First-principles data

[collision-limit rate theory on ωB97M-V//ωB97X-D3(BJ)] gas-phase ligand exchange Ni(CH2CHCH2)Cp + Al(N(CH3)2)3 → Ni(N(CH3)2)Cp + Al(CH2CHCH2)(N(CH3)2)2 (remark: not checked against measurements; no saddle was found, and the real rate may be far lower; one step's saddle wasn't found in DFT; needs a change of spin, so may be far slower): log10 of an upper bound on the rate constant in cm³ molecule⁻¹ s⁻¹ (100 °C, singlet path, high-pressure limit) = -23.0, log10 of an upper bound on the rate constant in cm³ molecule⁻¹ s⁻¹ (200 °C, singlet path, high-pressure limit) = -19.6, log10 of an upper bound on the rate constant in cm³ molecule⁻¹ s⁻¹ (300 °C, singlet path, high-pressure limit) = -17.4, log10 of an upper bound on the rate constant in cm³ molecule⁻¹ s⁻¹ (400 °C, singlet path, high-pressure limit) = -15.9
[collision-limit rate theory on ωB97M-V//ωB97X-D3(BJ)] the gas-phase ligand exchange WOF4 + Al(CH3)2Cl → WOClF3 + Al(CH3)2F (remark: not checked against measurements; no saddle was found, and the real rate may be far lower; a second search found a slower path, over a saddle): log10 of an upper bound on the rate constant in cm³ molecule⁻¹ s⁻¹ (100 °C, high-pressure limit) = -9.8, log10 of an upper bound on the rate constant in cm³ molecule⁻¹ s⁻¹ (200 °C, high-pressure limit) = -9.7, log10 of an upper bound on the rate constant in cm³ molecule⁻¹ s⁻¹ (300 °C, high-pressure limit) = -9.7, log10 of an upper bound on the rate constant in cm³ molecule⁻¹ s⁻¹ (400 °C, high-pressure limit) = -9.6
[collision-limit rate theory on CCSD(T)//ωB97X-D3(BJ)] gas-phase proton-transfer reaction GaF3 + CH3CH2OH → Ga(CH3CH2O)F2 + HF (remark: the same calculation in ωB97M-V missed its lab check on rates; no saddle was found, and the real rate may be far lower; the pair may be trapped as a complex): log10 of an upper bound on the rate constant in cm³ molecule⁻¹ s⁻¹ (100 °C, high-pressure limit) = -11.2, log10 of an upper bound on the rate constant in cm³ molecule⁻¹ s⁻¹ (200 °C, high-pressure limit) = -11.0, log10 of an upper bound on the rate constant in cm³ molecule⁻¹ s⁻¹ (300 °C, high-pressure limit) = -10.8, log10 of an upper bound on the rate constant in cm³ molecule⁻¹ s⁻¹ (400 °C, high-pressure limit) = -10.6
[collision theory for hard spheres 5 Å across] the gas-phase ligand exchange TaHBr4 + AlH3 → TaH2Br3 + AlH2Br (remark: not checked against measurements; no saddle was found, and the real rate may be far lower; the pair may be trapped as a complex): log10 of an upper bound on the rate constant in cm³ molecule⁻¹ s⁻¹ (100 °C, high-pressure limit) = -9.4, log10 of an upper bound on the rate constant in cm³ molecule⁻¹ s⁻¹ (200 °C, high-pressure limit) = -9.3, log10 of an upper bound on the rate constant in cm³ molecule⁻¹ s⁻¹ (300 °C, high-pressure limit) = -9.3, log10 of an upper bound on the rate constant in cm³ molecule⁻¹ s⁻¹ (400 °C, high-pressure limit) = -9.3
[collision-limit rate theory on ωB97M-V//ωB97X-D3(BJ)] gas-phase proton-transfer reaction TiHI3 + H2 → TiH2I2 + HI (remark: this method missed its lab check on rates; no saddle was found, and the real rate may be far lower; the pair may lose H2 instead): log10 of an upper bound on the rate constant in cm³ molecule⁻¹ s⁻¹ (100 °C, high-pressure limit) = -30.6, log10 of an upper bound on the rate constant in cm³ molecule⁻¹ s⁻¹ (200 °C, high-pressure limit) = -25.6, log10 of an upper bound on the rate constant in cm³ molecule⁻¹ s⁻¹ (300 °C, high-pressure limit) = -22.4, log10 of an upper bound on the rate constant in cm³ molecule⁻¹ s⁻¹ (400 °C, high-pressure limit) = -20.1
[collision theory for hard spheres 5 Å across] insertion reaction Ta(CH3)3Cl2 + SiHCl → Ta(SiHClCH3)(CH3)2Cl2 in the gas phase (remark: not checked against measurements; no saddle was found, and the real rate may be far lower; may be far slower at low pressure): log10 of an upper bound on the rate constant in cm³ molecule⁻¹ s⁻¹ (100 °C, high-pressure limit) = -9.5, log10 of an upper bound on the rate constant in cm³ molecule⁻¹ s⁻¹ (200 °C, high-pressure limit) = -9.5, log10 of an upper bound on the rate constant in cm³ molecule⁻¹ s⁻¹ (300 °C, high-pressure limit) = -9.4, log10 of an upper bound on the rate constant in cm³ molecule⁻¹ s⁻¹ (400 °C, high-pressure limit) = -9.4
[collision-limit rate theory on ωB97M-V//ωB97X-D3(BJ)] the gas-phase ligand exchange AlH(CH3CH(CH3)O)(CH3) + BH3 → AlH2(CH3CH(CH3)O) + BH2CH3 (remark: not checked against measurements; no saddle was found, and the real rate may be far lower; the pair may be trapped as a complex): log10 of an upper bound on the rate constant in cm³ molecule⁻¹ s⁻¹ (100 °C, high-pressure limit) = -9.2, log10 of an upper bound on the rate constant in cm³ molecule⁻¹ s⁻¹ (200 °C, high-pressure limit) = -9.2, log10 of an upper bound on the rate constant in cm³ molecule⁻¹ s⁻¹ (300 °C, high-pressure limit) = -9.1, log10 of an upper bound on the rate constant in cm³ molecule⁻¹ s⁻¹ (400 °C, high-pressure limit) = -9.1
[collision theory for hard spheres 5 Å across] insertion reaction WBr5 + SiCl2 → W(SiBrCl2)Br4 in the gas phase (remark: not checked against measurements; no saddle was found, and the real rate may be far lower; may be far slower at low pressure): log10 of an upper bound on the rate constant in cm³ molecule⁻¹ s⁻¹ (100 °C, high-pressure limit) = -9.6, log10 of an upper bound on the rate constant in cm³ molecule⁻¹ s⁻¹ (200 °C, high-pressure limit) = -9.6, log10 of an upper bound on the rate constant in cm³ molecule⁻¹ s⁻¹ (300 °C, high-pressure limit) = -9.5, log10 of an upper bound on the rate constant in cm³ molecule⁻¹ s⁻¹ (400 °C, high-pressure limit) = -9.5